| compound | symmetry | system | theory | remark | result |
|---|---|---|---|---|---|
| MnVCo6Ga4 | C2/m | - | LDA | - | density of states within about 0.4 eV of the Fermi level 0.771 states/eV per atom; spin polarisation near the Fermi level 18.76 %; largest spin moment on one atom 2.857 μB |
| ordered PtAl0.25Ga0.75Ge | P-43m | - | PBEsol | - | density of states within about 0.4 eV of the Fermi level 0.312 states/eV per atom; energy of mixing from PtAlGe and PtGaGe in the F-43m structure 0.179 meV/atom |
| Pd6In3Hf2Ga | Cmmm | - | r2SCAN | - | density of states within about 0.4 eV of the Fermi level 0.343 states/eV per atom |
| WS3 | Imma | - | SCAN+rVV10 | - | density of states within about 0.4 eV of the Fermi level 0.492 states/eV per atom |
| FeIr3 | R-3m | - | HSE06 | - | density of states within about 0.4 eV of the Fermi level 0.636 states/eV per atom; spin polarisation near the Fermi level 4.26 %; largest spin moment on one atom 3.641 μB |
| TiCrSi4C6 | Pmm2 | - | r2SCAN | - | density of states within about 0.4 eV of the Fermi level 0.129 states/eV per atom; spin polarisation near the Fermi level 83.52 %; largest spin moment on one atom 1.809 μB |
| TiTe2 | Fd-3m | - | PBEsol | - | density of states within about 0.4 eV of the Fermi level 0.523 states/eV per atom |
| In6Sb3Te2Se | C2/m | - | PBEsol | - | density of states within about 0.4 eV of the Fermi level 0.372 states/eV per atom |
| Mn2Pb | P63/mmc | - | LDA | - | density of states within about 0.4 eV of the Fermi level 1.035 states/eV per atom; spin polarisation near the Fermi level -32.23 %; largest spin moment on one atom 2.889 μB |
| ZrNb2WS8 | P3m1 | - | rVV10 | doubtful: two programs disagree under rVV10 | density of states within about 0.4 eV of the Fermi level 0.467 states/eV per atom |
| Sc2NiZn | P4/mmm | - | AM05 | - | density of states within about 0.4 eV of the Fermi level 0.720 states/eV per atom |
| CrPdNi4 | F-43m | - | r2SCAN | not the ground state | density of states within about 0.4 eV of the Fermi level 1.656 states/eV per atom; spin polarisation near the Fermi level -13.13 %; largest spin moment on one atom 3.423 μB |
| Mo3Si4C7 | R3m | - | PBEsol | - | density of states within about 0.4 eV of the Fermi level 0.365 states/eV per atom |
| ordered Cu2Al0.5Ga0.5S3 | Cm | +2.4% (001) biaxial strain, out-of-plane dimension fixed | HSE06 | - | density of states within about 0.4 eV of the Fermi level 0.400 states/eV per atom; energy relative to the unstrained cell 10.92 meV/atom; mean in-plane stress, positive in tension 3.669 GPa |
| Cd3Pd3Zn2 | Immm | - | HSE06 | - | density of states within about 0.4 eV of the Fermi level 0.228 states/eV per atom; highest zone-centre vibration of the computed cell 181.3 cm⁻¹ |
| ordered Hf0.5Ti1.5N | Imma | - | r2SCAN+SOC | - | density of states within about 0.4 eV of the Fermi level 0.456 states/eV per atom |
| Rh6Cu3SnSi2 | Immm | - | r2SCAN+SOC | - | density of states within about 0.4 eV of the Fermi level 0.446 states/eV per atom |
| BaCa4Mg | P4/mmm | - | r2SCAN | - | density of states within about 0.4 eV of the Fermi level 1.092 states/eV per atom |
| TaTi2Ni6Al3 | Immm | - | r2SCAN | - | density of states within about 0.4 eV of the Fermi level 0.710 states/eV per atom; highest zone-centre vibration of the computed cell 337.2 cm⁻¹; energy of mixing from TiNi2Al and TaNi2Al in the Fm-3m structure 1.033 meV/atom |
| ScCo3Al4 | Im-3m | - | r2SCAN | - | density of states within about 0.4 eV of the Fermi level 0.649 states/eV per atom; spin polarisation near the Fermi level 12.28 %; largest spin moment on one atom 0.654 μB |
| V3MoS5Se3 | P3m1 | in the W3MoS5Se3 lattice | HSE06+D3(BJ) | - | density of states within about 0.4 eV of the Fermi level 0.070 states/eV per atom; spin polarisation near the Fermi level -49.07 %; largest spin moment on one atom 1.052 μB |
| YZr4O9 | P1 | at p = 10 GPa | r2SCAN+D3(BJ) | - | density of states within about 0.4 eV of the Fermi level 0.276 states/eV per atom |
| Zr6PtBiSb | P-6 | - | HSE06 | - | density of states within about 0.4 eV of the Fermi level 0.504 states/eV per atom; shear modulus (Hill average) 68.18 GPa; Young's modulus (Hill average) 172.7 GPa; highest zone-centre vibration of the computed cell 222.7 cm⁻¹; energy of mixing from Zr6PtSb2 and Zr6PtBi2 in the P-62m structure -0.978 meV/atom; Poisson's ratio (Hill average) 0.267 |
| Ga7AlN5As3 | P3m1 | - | HSEsol | - | density of states within about 0.4 eV of the Fermi level 0.054 states/eV per atom |